Calculations on a neutral W-on-Mo antisite in Nb2WMo (P4/mmm) (32-atom cell, from the pure elements) with PBEsol yield an E_f of 0.17 eV.
Calculations on Ge13Si (R3) with r2SCAN yield a calculated largest energy gap near the Fermi level of 0.521 eV and a calculated energy of the lowest unoccupied state relative to the highest occupied state of 0.521 eV.
Calculations on Cd substituting for Ga in orthorhombic LaGaO3 (Pnma) (1 in 8) with r2SCAN yield a ΔE_sub of 4.62 eV.
With BEEF-vdW, we obtain for the AcZnAsO (101) surface (P4/nmm) (3.8 Å thick film) a calculated energy gap of 1.14 eV.
Calculations on an ultrathin sheet of chromium selenide bromide (Pmmn) (2L) with r²SCAN+rVV10 yield an IP of 6.27 eV.
Calculations on Cs2RbScF6 (Fm-3m) with MS0 yield an average volume per atom of 21.0 Å^3/atom.
Calculations on the YZnRhGe2 (100) surface (I-4m2) (8.0 Å thick film) with r²SCAN+rVV10 yield a surface energy per unit area of 1.61 J/m^2.
Calculations on the Ag3Te2 (101) surface (P-421m) (8.3 Å thick film) with HSE03 yield a calculated energy gap of 0.00 eV.
Calculations on MnNi3Ga2 (P-3m1) with LDA yield a calculated energy gap of 0.00 eV.
With PBEsol, we obtain for the Ru3Pt5 (110) surface (P4/mmm) (3.8 Å thick film) (remark: doubtful) a density of states within about 0.2 eV of the Fermi energy of 1.355 states/eV per atom.
Calculations on the TiNbRu2 (110) surface (P4/mmm) (6.5 Å thick film) with r2SCAN yield an average nearest-neighbor distance ⟨d_NN⟩ of 2.623 angstrom, a geometric slab thickness excluding atomic radii of 4.619 angstrom and a min. internuclear distance of 2.543 angstrom.
Calculations on the (0001) surface of Ni2Sn3 (R-3c) (10.9 Å film) with HSE06 yield a calculated energy gap of 0.00 eV.
With r²SCAN+rVV10, we obtain for TiTaAl (P63/mmc) an average volume per atom of 16.4 Å^3/atom.
Calculations on Sc9Bi3C2N (P-3m1) with r2SCAN yield a formation energy per atom of -0.92 eV atom⁻¹.
With PBEsol+U, we obtain for the rutile vanadium dioxide (100) surface (P42/mnm) (9.1 Å thick film) an electron work function of 6.06 eV. As measured, VO2 (P21/c) has a work function of 4.81 eV.
Calculations on Cr_Fe (site 3 of 3) in ScFe12 (I4/mmm) (site fraction 1/24) with PET-OMat-S (machine-learned potential) yield a ΔE_sub of 0.00 eV.
With PBEsol, we obtain for Ga_Si in ZrFe10Si2 (C2/m) (site fraction 1/4) a density of states within about 0.4 eV of the Fermi energy of 0.949 states/eV per atom, a degree of spin polarisation around E_F of -12.95 %, a total magnetic moment per cell of 36.64 μ_B and a largest local spin magnetic moment μ_spin of 2.222 μ_B.
With PBEsol, we obtain for v_Al× (site 2 of 3) in GaAl5P6 (R3) (supercell size: 48 atoms, reference: pure elements) an E_f of 5.10 eV.
With r²SCAN+D3(BJ), we obtain for CdHgV2O6 (P1) a calculated energy gap of 1.04 eV.
Calculations on N_O in La2OS2 (Ibam) (site fraction 1/6) with r²SCAN50 yield a calculated energy of the lowest unoccupied state relative to the highest occupied state of 4.158 eV, a total magnetic moment per cell of 1 μ_B and a largest local spin magnetic moment μ_spin of 0.773 μ_B.
With r2SCAN, we obtain for v_Zr× (next to 4 Au, 4 In and 4 Zr) in Zr3Au2In (P4/mmm) (supercell of 24 atoms) a mean radial displacement of the defect's first coordination shell (positive outward) of -0.041 angstrom and a maximum host-atom displacement of 0.096 angstrom.
With rVV10, we obtain for Bi_Te (site 4 of 4) in Ge8SSe3Te4 (Pm) (site fraction 1/8) a ΔE_sub of 1.14 eV.
With r²SCAN+SOC, we obtain for the (100) surface of Cu2CdSiS4 (I-42m) (13.5 Å film) an electron affinity (EA) of 5.08 eV.
Calculations on v_Cd× (site 1 of 4) in Cd4SnS4Se (R3m) (supercell size: 30 atoms, reference: pure elements) with PET-OMAD-S (machine-learned potential) yield an E_f of 1.04 eV.
Calculations on Ge_Sn (5-fold site) in Ba2Ag4InSn3 (C222) (site fraction 1/9) with r2SCAN yield a density of states within about 0.4 eV of the Fermi energy of 0.483 states/eV per atom.
With HSE06, we obtain for MgAlGaO4 (Imma) a formation energy per atom of -2.70 eV atom⁻¹.
With r2SCAN, we obtain for the (100) surface of CaPt2AlSi (P4/nmm) (16.5 Å film) an electron work function of 3.87 eV.
With LDA, we obtain for Ti3Mo3Ge2Si (P-62m) a density of states within about 0.2 eV of the Fermi energy of 0.851 states/eV per atom.
With PET-OMat-S (machine-learned potential), we obtain for the FeRh2Al3 (110) surface (P4/mmm) (4.1 Å thick film) a surface energy per unit area of 1.82 J/m^2.
With HSEsol, we obtain for the (001) surface of La6ZnGa5 (Immm) (7.9 Å film) a density of states within about 0.2 eV of the Fermi energy of 0.866 states/eV per atom.
With r2SCAN, we obtain for a neutral O vacancy (4-fold site) in SrTi2Nb2O6 (P4/mmm) (33-atom cell, from the pure elements) an E_f of 6.53 eV.
With LDA, we obtain for the AgCu5 (010) surface (Cmmm) (21.9 Å thick film) (remark: doubtful) a density of states within about 0.2 eV of the Fermi energy of 0.243 states/eV per atom.